DFT results

Task: estimate the PBEsol result for MoCrCN in P3m1 (biaxially strained by +2% in the (0001) plane, cell otherwise fixed).
Answer: magnetization M 0.19 μ_B/atom

Task: estimate the LDA result for RhCo2 in C2/m (-2% uniaxial strain along [010]).
Answer: magnetization M 1.01 μ_B/atom

Q: What does PBEsol give for L12 TiCo3 in Pm-3m (-1% biaxial strain in the (110) plane) (remark: doubtful)?
A: The magnetization M is 0.09 μ_B/atom.

Task: estimate the PBEsol+SOC result for Mn$_2$AsCl in P4mm.
Answer: magnetization M 0.00 μ_B/atom

Q: What does r2SCAN give for SrAgMnF6 in C2/c?
A: The magnetization M is 0.44 μ_B/atom.

Q: What does PBE give for CrN in P6$_3$/mmc (same cell size and shape as MoN)?
A: The magnetization M is 0.32 μ_B/atom.

Task: estimate the LDA result for CuDyCs$_2$Cl$_6$ in Fm$\bar{3}$m.
Answer: magnetization M 0.50 μ_B/atom

Q: What does PBE+U give for LiScNiF6 in P321?
A: The magnetization M is 0.22 μ_B/atom.

Q: What does r2SCAN give for Fe in I4/mmm (+0.8% uniaxial strain along [100])?
A: The magnetization M is 0.00 μ_B/atom.
Measurements on Fe (bct, I4/mmm) find a saturation moment per atom of 2.2 μB (40 K, 0.8 nm film on MgO(001), Au capped, polarised neutron reflection).

Q: What does PBE give for MoMnSr$_2$O$_6$ in Fm$\bar{3}$m (P = 4.5 GPa) (remark: doubtful)?
A: The magnetization M is 0.11 μ_B/atom.

Task: estimate the PBEsol result for Ni$_3$Pt in Cmmm (under +1.5% shear between [010] and [100]).
Answer: magnetization M 0.54 μ_B/atom
When unstrained Ni0.75Pt0.25 (alloy) is measured, the saturation moment per atom is 0.44 μB.

Task: estimate the revPBE result for TiMoHf2 in Fm-3m.
Answer: magnetization M 0.00 μ_B/atom

Q: What does PW91 give for tetragonal RuSrO$_3$ in I4/mcm (ε$_{biax}$ = +1.5% in the (001) plane)?
A: The magnetization M is 0.30 μ_B/atom.
Experimentally, unstrained RuSrO3 (perovskite) has a saturation moment per atom of 0.32 μB (approximate, ground state).

Q: What does PBEsol give for Ni$_6$PtFe in P4/mmm (ε$_{biax}$ = +1% in the (110) plane)?
A: The magnetization M is 0.86 μ_B/atom.

Q: What does LDA give for CrCdS$_2$ in R3m (same cell size and shape as CdCrSe$_2$)?
A: The magnetization M is 1.00 μ_B/atom.

Q: What does r2SCAN give for La2TiFeO6 in P4/mmm?
A: The magnetization M is 0.39 μ_B/atom.